Calculations on polar orthorhombic Hf0.5Zr0.5O2 (space group Pca2₁) (epitaxially strained to the (001) plane of the polar phase at +2% biaxial strain, in its own lowest-energy orientation, single Hf16Zr16O64 SQS) with r2SCAN+rVV10 (remark: not checked against measurements) yield a shortest lattice parameter of the pseudocubic cell of 4.980 Å, a second-longest pseudocubic lattice parameter of 5.141 Å and a long-axis lattice parameter of the pseudocubic cell of 5.355 Å.
With DFT-r2SCAN, we obtain for an O atom (bonded to 2 In and 1 Ga; 3.82 Å from the defect) at interstitial H (charge -1; as a hydroxyl; nearest metals In at 2.6 Å, Ga at 2.6 Å, In at 2.6 Å, Ga at 2.9 Å and Ga at 3.3 Å) in amorphous indium gallium zinc oxide with an atomic ratio of In:Ga:Zn = 1:2:1 (remark: such values missed their lab check; a learned potential made the glass; metals trap two of the electrons, and in HSE06 such forms are almost never as stable as charge +1; includes a lasting rearrangement of the glass) a ¹⁷O NMR quadrupolar coupling parameter C_Q of 4.91 MHz and a quadrupolar asymmetry of 0.38.
With DFT-r2SCAN, we obtain for an O atom (bonded to 2 In and 2 Zn; to 2 In, 1 Ga and 1 Zn without the defect; 3.96 Å from the defect) at interstitial H (charge -1; as H on metal; nearest metals Zn at 1.6 Å, Zn at 1.7 Å, Zn at 2.9 Å, Ga at 3.2 Å and In at 3.5 Å) in amorphous indium gallium zinc oxide with an atomic ratio of In:Ga:Zn = 1:1:4 (remark: such values missed their lab check; a learned potential made the glass; usually not the lowest form at this charge; includes a lasting rearrangement of the glass) a ¹⁷O NMR quadrupolar coupling parameter C_Q of 3.62 MHz and a quadrupolar asymmetry of 0.80.
With PW6B95-D3(BJ)//ωB97X-D3(BJ), we obtain for the gas-phase protolysis MoCl5 + HI → MoCl4I + HCl (remark: the same calculation in ωB97M-V missed its lab check on transition metals' reaction enthalpies) a ΔH of reaction at 298 K of -16.2 kJ/mol.
Calculations on V_O with added Se near the a-SiO2/a-InGaZnO4 interface (model 2) (0.5 Å into the a-InGaZnO4 from interface 1) with DFT-HSE06 (remark: one site in one model; shallow levels aren't counted; includes a wider rearrangement of the stack) yield a stable charge state q at EF = EV (amorphous InGaZnO4) of 2 e and a thermodynamically stable charge state for EF at the a-InGaZnO4 CBM of 0.00 e.
Calculations on HfOsSi [P-62m] (r2SCAN structure) with DFT-PBEsol yield a specific Sharvin conductance, (0001) plane of 0.815 ×10¹⁵ S/m², a specific Sharvin conductance, (10-10) plane of 0.268 ×10¹⁵ S/m², a specific Sharvin conductance, (11-20) plane of 0.265 ×10¹⁵ S/m² and a specific Sharvin conductance, (10-11) plane of 0.715 ×10¹⁵ S/m².
With r2SCAN ΔSCF, we obtain for C on Si's site next to F on O's site in α-quartz SiO2 [P3221] (charge -1, atom: F with 1 Si at 1.66 Å, part of the defect) (remark: such values missed their lab check, which had only other elements) a ΔEB(F 1s) relative to F_O (q = +1) of -6.38 eV, an initial-state contribution to the F 1s core-level shift relative to substitutional F on the O site in charge state +1 of -6.16 eV and a final-state contribution to the F 1s core-level shift relative to F on the O site in charge state +1 of -0.22 eV.
Calculations on tricarbonyl(trimethylenemethane)ruthenium adsorbed on a full inhibitor layer of trichloro(propyl)silane (bound by Si(nPr)Cl3 → SiC3H7Cl2* + Cl*; 2.0 per nm²), less one molecule per cell, on bare (111) face of copper (1.48 nm² supercell) with transition-state theory on rev-vdW-DF2//r2SCAN+rVV10 (remark: not checked against measurements; with estimated vibrations) yield an Arrhenius activation energy for molecular desorption (250 °C) of 0.61 eV, a log10(k_des/s⁻¹) for molecular desorption at 150 °C of 10.4, a log10(k_des/s⁻¹) for molecular desorption at 250 °C of 11.8 and a log10(k_des/s⁻¹) for molecular desorption at 350 °C of 12.7.